Calculations on the reaction MeSH → SMe* + H* (by S-H scission, opening one of the surface's Si-O bonds; MeSH = methanethiol) on amorphous SiO2 film surface with an areal OH density of 4.1/nm² (1.45 nm² cell) with r2SCAN+rVV10 (remark: one patch of a glass that a learned potential made; the slab has a lower form) yield a Bader charge of the reacting Si atom at the transition state of 3.25 e, a Bader charge of the reacting O atom at the transition state of -1.56 e, a Bader charge of the reacting S atom at the transition state of -0.57 e and a Bader charge of the reacting H atom at the transition state of 0.47 e.

Calculations on the reaction Si-H* + HfCl4 → Si-HfCl3* + HCl on β-Si3N4(0001) functionalized with Si-H (6.0 nm⁻²) and NH (6.0 nm⁻²) (1.50 nm² cell) with r2SCAN+rVV10 yield a Bader charge of the reacting Si atom at the transition state of 2.13 e, a Bader charge of the reacting H atom at the transition state of 0.16 e, a Bader charge of the reacting Hf atom at the transition state of 2.33 e and a Bader charge of the reacting Cl atom at the transition state of -0.46 e.